DFT results

Task: estimate the r²SCAN+D3(BJ) result for fcc Ar (at 3 gigapascals).
Answer: effective mass of electrons 0.49 m_e
In the lab, Ar (solid, Fm-3m) at ambient pressure shows an electron mass of 0.45 m_e (from Wannier series of methyl iodide impurity, impurity absorption spectra).

Task: estimate the r²SCAN result for WTaMoNi5 (Cm).
Answer: computed E_g 0.00 eV

Task: estimate the r²SCAN result for NiPtHf2Ge2 (#160) (remark: doubtful: two programs disagree under PBEsol).
Answer: effective mass of electrons 0.72 m_e

Task: estimate the r²SCAN result for Sn2PdSr (#62).
Answer: ρ 7.129 g/cm^3, avg. NN distance r_NN 2.865 Å, cell parameter a 8.679 Å, length of lattice vector b 7.470 Å, unit-cell parameter c 6.200 Å and mean distance between the strontium site and the 17 closest atoms 3.640 Å

Q: What does GGA-PBEsol give for KRuBi2O6 (R3) (-2.4% biaxial strain in the (0001) plane)?
A: The atomic volume is 14.7 Å3/atom.

Q: What does r²SCAN give for BAlN2 (Pca21) (+3% biaxial strain in the (001) plane)?
A: The effective mass of electrons is 0.68 m_e.

Q: What does r²SCAN give for AlIrLu (#189) (-1.2% equibiaxial strain in (0001))?
A: The (0001) out-of-plane strain is 2.189 %.

Q: What does GLLB-SC give for rock-salt CaO (-2.4% equibiaxial strain in (110))?
A: The effective mass of electrons is 0.62 m_e.
When unstrained CaO (phase not stated) is measured, the electron mass is 0.5 m_e (700 K, Hall mobility).

Task: estimate the LDA result for Al2Ga4P3As3 (#6) (+2.4% uniaxial strain parallel to [100]).
Answer: computed E_g 0.93 eV

Q: What does TASK give for C9Cl5N (#2) (remark: doubtful)?
A: The effective mass of electrons is 4.11 m_e.

Task: estimate the PET-OMat-S (machine-learned potential) result for InNbHf2 (#63) (remark: without LO-TO splitting).
Answer: highest phonon wavenumber at q = 0 (without LO–TO splitting) 178 cm^-1

Task: estimate the LDA result for Ga2TeSe (#186) (+1.6% equibiaxial strain in (0001)) (remark: without LO-TO splitting).
Answer: highest phonon wavenumber at q = 0 (without LO–TO splitting) 295 cm^-1

Q: What does AM05 give for Ni2CoPb (F-43m)?
A: The mean density of states in a window of roughly ±0.2 eV centred on E_F is 1.550 states/eV per atom, the mean carrier speed at the Fermi energy is 1.826 10⁵ m/s, the degree of spin polarisation around E_F is -53.62 % and the maximum local spin moment is 0.755 μ_B.

Q: What does GGA-PBEsol give for Pd7V (#139) (+1% equibiaxial strain in (110)) (remark: doubtful: the average over energy may be far from the value at the Fermi level itself, and can even change the other way)?
A: The mean density of states in a window of roughly ±0.2 eV centred on E_F is 1.056 states/eV per atom.

Task: estimate the GGA-PBEsol result for Li2Lu2Pd2PbSi (R3m) (remark: doubtful).
Answer: static k value 29.0

Task: estimate the r²SCAN+D3(BJ) result for C2N2Te (#64) (at 4.5 gigapascals).
Answer: hole conductivity effective mass (directional harmonic mean) 0.932 m_e